According to HSE06 with independent particles, Mo₃Sb₄AsTe₂ (I4/mmm, no. 139) (wavelength: 2000) has an absorption coefficient at 2000 nm on HSE06's bands of 0 per μm and an electronic permittivity by independent particles on HSE06's bands of 19.06.